Computed values

Q: What does DFT-HSE06 give for the neutral point defect Vac(V) (site 1 of 5) in V14MoIr (P4/mmm, tetragonal) (32-atom cell)?
A: The density of states within about 0.4 eV of the Fermi level is 0.947 states/eV per atom.

Task: estimate the DFT-r2SCAN result for La substituting for Ti in Ti2C (Fd-3m) (1 in 32).
Answer: density of states within about 0.4 eV of the Fermi level 0.521 states/eV per atom